Simulation summary

1. Al3InN4 (Cm), +1.5% uniaxial strain along [010]: mBJ (remark: doubtful) hole mass (harmonic mean over directions) 1.716 m_e